formula, space group, method, incompressibility [GPa]
Ba6Ni3O11, Immm, DFT (r2SCAN), 95
La3Pt2CuAu3, P-62m, DFT (r2SCAN), 99